Computed values

vitreous AlN, reaction Al-N + H2 → Al-H + H-N of one molecule with one Al-N bond, at one 1.9 Å bond picked as typical, with the attacked Al bonded to 4 N, and the leaving N to 4 Al at angles of 112°, 116° and 121° to the bond | PBE0-D3(BJ) on r²SCAN+rVV10 geometries (remark: the same calculation in r2SCAN+rVV10 missed its lab check on reaction energies; a learned potential made the glass; other bonds change too; the search is unsure in glasses with a metal; the attacked bond doesn't fully break) | ΔE_rxn (vs. free molecule + empty glass, negative = favourable): 0.45 eV
amorphous phase of In-Ga-Zn-O with 2:1:1 cation stoichiometry, In atom (bonded to 6 O; 3.50 Å from the defect) at an O vacancy holding one H (charge +1; as H on metal; the missing O was bonded to 1 In, 1 Ga and 2 Zn; nearest metals In at 1.9 Å, Zn at 2.0 Å, Zn at 2.1 Å, Ga at 2.2 Å and Ga at 3.6 Å) | r²SCAN (remark: such values missed their lab check, which had only other elements; a learned potential made the glass) | ¹¹⁵In C_Q: -344 MHz | asymmetry η_Q of the quadrupole coupling tensor: 0.68
the aqueous cleavage of the Si-N bond of Si(NH2)2F-NHSiH3 (a cluster model of silicon nitride) by HF with H3O⁺, 3 further explicit waters, etchant at 1 mol/L, its parts already together, associative path | DLPNO-CCSD(T)/CBS//B3LYP-D4 plus ωB97M-V/SMD solvation (remark: this method missed its lab check; in ωB97M-V/SMD it lies below a neighboring minimum, so is no barrier from that side) | Gibbs free energy of TS3 (H transfer) relative to the separated reactants at 25 °C: -104.3 kJ/mol
aluminum antimonide (F4̄3m, cubic), tin-for-antimony substitution, charge -1, no free-carrier scattering, 1e20 defects/cm³ | PBEsol (partly with r²SCAN force constants) + T-matrix and Boltzmann transport (remark: the same calculation in r2SCAN missed its lab check on dopants that give free carriers; the defect's scattering is probably a little low; the change in the bonds probably reaches beyond the atoms calculated) | average rate of phonon scattering by defects at 0.5 THz: 0.0079 ns⁻¹ | average rate of phonon scattering by defects at 1 THz: 0.16 ns⁻¹ | average rate of phonon scattering by defects at 1.5 THz: 7.0 ns⁻¹ | average rate of phonon scattering by defects at 2 THz: 20 ns⁻¹ | average rate of phonon scattering by defects at 3 THz: 4.7 ns⁻¹